DFT results

Q: What does DFT (r2SCAN) give for a Zn atom (bonded to 4 O; 3.38 Å from the defect) at an O vacancy holding one H (charge +1; as H on metal; the missing O was bonded to 1 Ga and 3 Zn; nearest metals Ga at 1.7 Å, Zn at 2.0 Å, Zn at 2.3 Å, Zn at 2.4 Å and Zn at 3.4 Å) in amorphous gallium-zinc oxide (1:5 Ga:Zn) (remark: not checked against measurements; a learned potential made the glass; without the cell's charged background, about 0.2 eV higher per unit of positive charge; with the core hole its sign may differ)?
A: The initial-state Zn 1s binding energy relative to the average for zinc in the defect-free film is -0.04 eV and the initial-state ΔBE(Zn 1s) vs. the same atom without the defect is 0.36 eV.

Task: estimate the DFT (r2SCAN) result for a Zn atom (bonded to 4 O; 3.66 Å from the defect) at interstitial H (charge +1; as a hydroxyl; nearest metals Zn at 2.2 Å, Zn at 2.3 Å, Zn at 2.5 Å, Zn at 2.7 Å and Zn at 2.7 Å) in amorphous indium-zinc oxide (1:3 In:Zn) (remark: not checked against measurements; a learned potential made the glass; without the cell's charged background, about 0.2 eV higher per unit of positive charge; with the core hole its sign may differ).
Answer: initial-state Zn 1s binding energy relative to the average for zinc in the defect-free film 0.18 eV and initial-state ΔBE(Zn 1s) vs. the same atom without the defect 0.06 eV